| Compound | Space group | System | Theory | Electronic permittivity |
|---|---|---|---|---|
| SrN6 | No. 70 | geometry optimized at the r²SCAN+rVV10 level | r2SCAN | 2.89 |
| LiMgPO4 | Pnma | - | r2SCAN | 2.58 |
| orthorhombic AlGdO3 | - | - | LDA | 4.58 |
| fergusonite LaNbO4 | C2/c | on the r2SCAN+rVV10 structure | r2SCAN | 4.48 |